First-principles data

t-phase ZrO2 (space group P42/nmc) with 6.25 cation% Sn, in-plane lattice fixed to the polar phase's (001) plane at 0% biaxial strain, most stable orientation of this phase, one Zr30Sn2O64 special quasirandom structure by r2SCAN+rVV10 → density 6.119 g/cm³, effective polar phonon frequency 192 cm-1
Rh (Fm-3m), random substitution of rhodium by sulfur, concentration of 2.9 per 100 host sites by PBEsol (remark: not fully relaxed) → density 12.4 g/cm³, volume change from the perfect crystal with as many sites (uncertain by 0.5 points or more) 0.4 %
W (Im-3m), randomly placed Ir atoms on W sites, 3.0 per 100 lattice sites by PBEsol → density 19.7 g/cm³, volume change from the perfect crystal with as many sites (uncertain by 0.5 points or more) -0.3 %
Al2Ti (Cmmm), chemical (antisite) disorder, Bragg–Williams order parameter 0.74, with 1 for perfect order and 0 for complete disorder, initialized ferromagnetically by PBEsol (remark: relaxed without spin) → density 3.56 g/cm³, volume change from the perfect crystal with as many sites (uncertain by 0.5 points or more) 1.7 %
tetragonal Hf0.5Zr0.5O2 (P42/nmc) doped with nitrogen on 3.12% of the anion sites, charge-balanced by oxygen vacancies on 1.56% of the O sites, in-plane lattice fixed to the polar phase's (111) plane at -2% biaxial strain, most stable orientation of this phase, one Hf16Zr16O61N2 special quasirandom structure by r2SCAN+rVV10 (remark: the tetragonal cell is distorted, and is tetragonal only on average) → density 8.343 g/cm³, effective polar phonon frequency 230 cm-1
HfO2:Mg,W (3.12 and 3.12 cat%, respectively) in the monoclinic P21/c phase, relaxed lattice parameters and positions (zero stress), one Hf30MgWO64 SQS, no configurational averaging by r2SCAN+rVV10 → density 10.029 g/cm³, effective polar phonon frequency 342 cm-1
ZrN (Fm-3m), randomly placed Si atoms on Zr sites, 5.8 per 100 lattice sites, or 12% of the Zr sites by PBEsol → density 7.04 g/cm³, volume change from the perfect crystal with as many sites (uncertain by 0.5 points or more) -2.2 %
solid Cr(py)(CO)3, molecular crystal, SG P21/c, 4 f.u./primitive cell by rev-vdW-DF2 → density 1.772 g/cm³, lattice constant along the unique axis 7.548 Å, lowest optical phonon wavenumber at Γ 40 cm-1
Al (Fm-3m), random substitution of aluminum by arsenic, concentration of 2.9 per 100 host sites by PBEsol → density 2.89 g/cm³, volume change from the perfect crystal with as many sites (uncertain by 0.5 points or more) 0.4 %
P21/c ZrO2 with N and Cl substituting for 3.12% and 3.12% of the anions respectively, variable-cell relaxation to zero stress, Zr32O60N2Cl2 supercell by r2SCAN+rVV10 → density 5.801 g/cm³, effective polar phonon frequency 341 cm-1